A surface Hf atom (bonded to 6 O, and to O of the adsorbate; 1.9 Å below the adsorbate-free surface's top heavy atom) beside intact adsorbed RuO4 on HfO2(-111) (monoclinic, hydroxylated, 2.3 terminal OH + 2.3 bridging OH + 2.3 H2O per nm²) (coverage 0.76 per nm²) was studied in HSE06 ΔSCF on r2SCAN+rVV10 geometries (remark: its lab check passed, but had no case like this; a bond of the surface opens; less sure for a transition metal in a compound), where its Hf 4f7/2 binding energy shift relative to the substrate peak equals 0.13 eV.